First-principles data

r2SCAN+D4 gives a sheet of BSe [P-3m1] (1 layer) (remark: doubtful) an electron effective mass of 0.30 electron masses.
r2SCAN+D3(BJ)-ATM+SOC gives SnZrHf2S8 [C2/m] an electron effective mass of 0.57 electron masses.